{"formula": "Sc4PTe2Se", "sg": "P2/m, No. 10", "xc": "DFT (r2SCAN)", "electric field gradient (EFG) V_zz at phosphorus nuclei [×10²¹ V/m²]": -0.30, "EFG asymmetry parameter η at the P site": 0.29, "electric field gradient (EFG) V_zz at selenium nuclei [×10²¹ V/m²]": -2.21, "EFG asymmetry parameter η at the Se site": 0.10}
{"formula": "SrTeBr6", "sg": "C2/m, No. 12", "xc": "r2SCAN+rVV10", "electric field gradient (EFG) V_zz at strontium nuclei [×10²¹ V/m²]": -4.44, "EFG asymmetry parameter η at the Sr site": 0.52, "Sr NQCC (absolute value) [MHz]": 32.8, "maximum strontium nuclear quadrupole resonance (NQR) frequency [MHz]": 5.34, "electric field gradient (EFG) V_zz at tellurium nuclei [×10²¹ V/m²]": 6.87, "EFG asymmetry parameter η at the Te site": 0.01}